First-principles data

Mg2FeH6 [Fm-3m] was studied in DFT (r2SCAN), where its theoretical density equals 2.86 g cm⁻³, its E_hull (compound itself excluded from the hull) equals -132 meV/atom and its atomization energy per atom equals 2.78 eV/atom. Experiment gives it a density of 2.72 g/cm³. Within DFT (r2SCAN), Ba1 Pt2 S3 [P4₁2₁2, tetragonal] is found to have a theoretical density of 7.20 g cm⁻³, an E_hull (compound itself excluded from the hull) of 0 meV/atom and an atomization energy per atom of 4.88 eV/atom.